First-principles data

* Cd1 S5 Zn4(100) slab [I-4m2], d_slab = 5.9 Å: DFT (PBE) ionisation energy 5.84 eV